Formula & Method & Remark & Total-energy difference E − E_P63/mmc [meV/atom] \\
\hline
cubic BN & non-SCC DFTB+LJ (tight binding) & doubtful: it includes the strain energy of another functional's geometry & 388.5 \\